Computed values

cyclo[C(CH)CHCHCHCH]* + O* → cyclo[C(C)CHCHCHCH]* + OH* on Rh(211) by RPBE//rev-vdW-DF2 => activation barrier from the separately adsorbed reactants 0.93 eV
gas-phase reaction In(NH2) → In + NH2 by a collision-limit estimate on ωB97M-V//PBE0-D3(BJ) (remark: not checked against measurements; spin-orbit coupling is treated only roughly) => log10 of an upper bound on the high-pressure rate constant in s⁻¹ (200 °C) -17.4, log10 of an upper bound on the high-pressure rate constant in s⁻¹ (300 °C) -11.6, log10 of an upper bound on the high-pressure rate constant in s⁻¹ (400 °C) -7.6
bare Ru(0001), (cyclopentadienyl)tris(dimethylamido)hafnium adsorbed on a full inhibitor layer of butanal (bound by butanal → C4H7O* + ½ H2; 3.8 per nm²), 1.57 nm² cell, gas at 10 Pa by transition-state theory on rev-vdW-DF2//r2SCAN+rVV10 (remark: not checked against measurements; with estimated vibrations) => log10 of the equilibrium fractional coverage by the intact molecule, ignoring reactions (250 °C) -10.5
Cu2O(100) with 5.6 bridging OH per nm² (a model of copper's native oxide), carrying the product of O-H* + RuO4 → O-RuO3(OH)*, reaction RuO3(OH)* + H2 → RuHO3* + H2O, supercell area of 1.43 nm² by optB88-vdW//r2SCAN+rVV10 (remark: not checked against measurements; a higher saddle may lie on the way; a lower path may exist; a spin crossing wasn't calculated; its electronic state is in doubt; the precursor's own reaction is doubtful) => activation barrier (from the adsorbed state) 1.45 eV, transition-state energy (relative to the separated reactants) 1.34 eV
clean (111) facet of Pt, HfCl4 adsorbed on a full inhibitor layer of bis(dimethylamino)dimethylsilane (bound by SiMe2(NMe2)2 → SiC6H17N2* + ½ H2; 1.2 per nm²), less one molecule per cell,, supercell area of 1.67 nm² by rev-vdW-DF2//r2SCAN+rVV10 (remark: not checked against measurements; a better pose may have been missed) => molecular adsorption energy (negative if bound) -1.98 eV
amorphous In-Ga-Zn oxide (In:Ga:Zn = 2:3:1), Ga atom (bonded to 5 O at 1.84 to 2.18 Å), defect-free, quenched sample 1 by HSE06 on r2SCAN geometries (remark: such values missed their lab check; a learned potential made the glass) => quadrupole coupling C_Q of ⁷¹Ga -17.7 MHz
gas-phase protolysis ScCp3 + HI → ScCp2I + CpH by ωB97X-D3(BJ) => reaction entropy at 298 K and 1 bar 54.4 J/(mol K), zero-point contribution to the reaction enthalpy 10.2 kJ/mol
interstitial O atom in the vicinity of the a-SiO₂/a-InGaZnO₄ interface, 1.7 Å into the amorphous InGaZnO4 from interface 2, bonded to 1 O at charge +2, bonded to 1 Ga + 1 In + 1 Zn at charge -2 by HSE06 (remark: one site in one model; a metastable level; not converged with the cell's size; this method missed its lab check) => transition level above valence band of amorphous InGaZnO4 (-1/-2) 1.49 eV, transition level below conduction band of amorphous InGaZnO4 (-1/-2) 1.13 eV, transition level above valence band of amorphous SiO2 (-1/-2) 2.66 eV, transition level below conduction band of amorphous SiO2 (-1/-2) 4.81 eV
CH₂CHC(C)O* → CHCHC(C)O* + H* on Mo(321) by r2SCAN+rVV10//rev-vdW-DF2 (remark: not checked against measurements) => reaction energy (each species adsorbed separately) -0.62 eV
Ti_Mo–H_ad complex in free-standing monolayer 2H-MoSe₂ by r2SCAN+rVV10 (remark: the same atoms are lower as another defect; not checked against measurements) => binding energy (positive if they attract) (between neutral defects) 1.25 eV
a parallel bilayer of PtSe2 on ZrS2 in AbC BcA stacking, sites lettered from the bottom, anions in capitals, strained to a common lattice by rev-vdW-DF2 (remark: not checked against measurements) => electrostatic potential step (vacuum above minus below) 92.0 mV, interlayer shear mode of rigid layers 13.5 cm-1, interlayer breathing mode of rigid layers 32.4 cm-1
initially bare Si0.5Ge0.5(100), with buckled dimers (p(2×2)), after adsorbing 0.8 HF per nm², cell area 1.23 nm² by r2SCAN+rVV10 (remark: one random arrangement of the alloy) => mean Bader charge (added F bonded to 1 Si) -0.88 e, mean F-Si bond length (added F bonded to 1 Si) 1.612 Å
Mo(NtBu)2(NMe2)2 adsorbed on 4H-SiC(0001), with one OH on each top Si atom, coverage 0.56 × 10¹⁴ cm⁻², molecular state by r2SCAN+rVV10 (remark: not checked against measurements; an idealized termination) => adsorption energy (negative if bound) -0.88 eV
cleavage of the Si–C bond in SiF₃-CH₃, a molecular model of low-k organosilicate glass, by aqueous HF, 2 additional explicit H₂O, etchant at 1 mol L⁻¹, associative reaction path by PBE0-D3(BJ)/SMD//B3LYP-D4 (remark: this method missed its lab check; the change with temperature is unreliable) => log10 of the Eyring rate per bond in s⁻¹ (80 °C, 1 mol/L of etchant) -9.4
the gas-phase ion-pair formation e⁻ + CF3SH → CF3S⁺ (rearranged) + H⁻ + e⁻, parent molecule: trifluoromethanethiol by r2SCAN-D4//ωB97X-D3(BJ) (remark: not checked against measurements) => thermochemical threshold energy at 0 K 12.36 eV
hydroxylated α-Al₂O₃(0001) surface with 15.3 bridging OH groups per nm², band of the Al-O stretch of OH bonded to two Al (mixed with the motion of the slab's own bonds; one mode per cell) at the reacting site after the step O-H* + SiMe3Cl → O-SiMe3* + HCl, simulation cell of 1.4 nm² by r2SCAN+rVV10 (remark: such values missed their lab check in r2SCAN+rVV10; the product may have lower forms; less sure, as it couples to atoms that were held) => harmonic wavenumber 665 cm-1
TaSi₂ (space group No. 180), Ti diffusion via vacancies, substitutional on the Ta site, paired with V_Ta by RPBE on r2SCAN geometries (remark: not checked against measurements) => solute-vacancy binding energy (positive if they attract) 0.01 eV
non-crystalline Ta₂O₅ with 4.7 surface OH groups per square nanometer, reaction O-H* + HfCl4 → O-HfCl3* + HCl at a full inhibitor layer of butanethiol (bound by BuSH + OH* → C4H9S* + H2O; 3.1 per nm²), less one molecule per cell,, 10 Pa gas pressure, 1.27 nm² cell by transition-state theory on rev-vdW-DF2//r2SCAN+rVV10 (remark: not checked against measurements; one patch of a glass that a learned potential made; the separated products may be too high; the slab has a lower form; with estimated vibrations) => Arrhenius activation energy of desorption of the gaseous product (250 °C) 0.27 eV, log10 of the rate constant of desorption of the gaseous product in s⁻¹ (250 °C) 12.9
a free-standing (211) film of 5 cation layers cut from antipolar orthorhombic (Pbca) HfO2, indexed on a 10.0 × 5.2 × 5.0 Å cell, with 8 H2O taken up on each face per 89 Å² cell by PBEsol on r2SCAN+rVV10 geometries (remark: not checked against measurements; some molecules are loosely bound and turn easily; sensitive to the arrangement of H) => magnitude of the difference between its faces' vacuum levels 0.01 eV
gaseous Ti(NMe2)2(OH), name: bis(dimethylamido)(hydroxo)titanium by binary-encounter-Bethe (BEB) theory on Hartree-Fock orbitals with an ωB97M-V threshold (remark: not checked against measurements; Hartree-Fock's electronic state may differ from DFT's) => total electron-impact ionization cross section at 50 eV 19.5 Å², total electron-impact ionization cross section at 70 eV 20.9 Å², total electron-impact ionization cross section at 100 eV 20.6 Å², total electron-impact ionization cross section at 200 eV 16.7 Å², total electron-impact ionization cross section at 500 eV 9.96 Å², total electron-impact ionization cross section at 1000 eV 6.08 Å²
Al(CH₂CHCH₂)(C₂H₅) adsorbed on the Al/Rh termination of RhAl(110) by RPBE//rev-vdW-DF2 (remark: the same calculation in rev-vdW-DF2 missed its lab check; a bond is so stretched that an adsorbate may be little more than its pieces) => formation energy (against Al(s), CH4(g) and H2(g)) 4.03 eV
C (space group No. 227), point defect N_{C}, charge 0, spin 1/2, about C3v symmetry, nucleus: C with 4 C at 1.48 to 1.54 Å, 1.48 Å from the atom with the most spin, mean of 3 alike by r2SCAN on HSE06 geometries (remark: in a test radical the isotropic part was over 25% off the all-electron value) => isotropic ¹³C hyperfine coupling a -25.6 MHz, axial ¹³C hyperfine coupling b (A∥ = a + 2b) 0.89 MHz
amorphous InGaZnO₄ (a-InGaZnO₄), O atom (neighbours Ga at 1.93 Å (which has 4 O), In at 2.16 Å (5 O), In at 2.17 Å (6 O), In at 2.34 Å (6 O); 2.5 Å from the defect) at an O vacancy (charge 0; the missing O was bonded to 3 In and 1 Ga; nearest metals In at 1.8 Å, In at 2.0 Å, In at 2.2 Å, Ga at 2.4 Å and Ga at 3.3 Å), broadening of 1 eV, energy axis shifted so the ZnO peak matches experiment by LAK with a full core hole on r2SCAN geometries (remark: not checked against measurements; a learned potential made the glass) => peak cross-section of the O K-edge absorption (1st of 3 peaks) 1.06 Mb, peak cross-section of the O K-edge absorption (2nd of 3 peaks) 0.71 Mb, peak cross-section of the O K-edge absorption (3rd of 3 peaks) 0.67 Mb
wurtzite ZnO alloyed with Be at 25% of the cation sites, no applied stress, one quasirandom Zn₃₆Be₁₂O₄₈ supercell, single-domain homogeneous reversal by way of the h-BN-type structure by r2SCAN+rVV10 => mean travel of the anions relative to the cations 1.193 Å, effective charge of an anion over its travel -1.99 e